Compound  System  Method  Remark  Work of cleaving inside the Ru, leaving its interfacial layer attached [J/m²]
coincidence interface of Ru(0001) with O-terminated α-quartz SiO2(0001)  domain-matched at 13:4 surface unit cells, 13.9° twist, SiO$_{2}$ carrying strains of -0.9% and -0.9%  r2SCAN+rVV10  not checked against measurements; an idealized interface; the bare oxygen-rich face may have a lower form; its electronic or magnetic state is unsure  6.32
the coincidence interface of Ru(0001) with two sheets of graphene  matched at 13:16 surface cells, rotated by 13.9°, graphene strained by -1% and -1%  r2SCAN+rVV10  not checked against measurements; an idealized interface; a lower structure may exist; its electronic or magnetic state is unsure  6.76